First-principles data

PBEsol gives InGa5P6 (R3) a polycrystalline shear wave velocity of 3.331 km s⁻¹ and a Debye temperature ΘD from the average sound velocity of 399.8 K.
BEEF-vdW gives TaPdTe3S (P3m1) a formation energy from the elements of -0.21 eV per atom.
PET-MAD-S 1.6 (machine-learned potential) predicts that Ga2PSb (R3m) has an atomic volume of 24.4 A^3/atom.
r2SCAN predicts that MgAl4As4Se (R3m) (with the lattice vectors of CdAl4As4Se) has an average nearest-neighbor distance ⟨dNN⟩ of 2.475 Å and an average Mg-site bond length (4 nearest neighbors) of 2.579 Å.
vdW-DF-cx gives Fe6Ir2RhAu3 (C2/m) (remark: doubtful: it includes the strain energy of another functional's geometry) a formation energy from the elements of 0.14 eV per atom.
vdW-DF3-opt2 gives AlB2-type niobium diboride (P6/mmm) a D(E) averaged from about 0.2 eV below to about 0.2 eV above EF of 0.347 states/eV per atom and an avg. Fermi velocity vF of 8.116 10⁵ m/s.
SCAN gives Au2AgSn (P4/mmm) (remark: doubtful: it includes the strain energy of another functional's geometry) a formation energy from the elements of -0.06 eV per atom.
MS1 gives Mg2Cd3S4Se (Imm2) (remark: doubtful) a harmonic average of the effective mass of holes over crystal directions of 0.555 m0.